* molybdenite (MoS$_2$) (space group P6$_3$/mmc), $\mathrm{Cu_{i}}$, best-case growth conditions for incorporation, μ_Cu = 0 eV with the elemental standard state as zero: r2SCAN+rVV10 with HSE06 band edges (remark: a lower state may be missing; not checked against measurements) E$_f$(q = +1, E$_F$ = E$_{VBM}$) 0.13 eV, E$_f$(q = -1, E$_F$ = E$_{VBM}$) 3.22 eV, ΔH$_f$ (E$_F$ = E$_{VBM}$ + E$_g$/2) 0.87 eV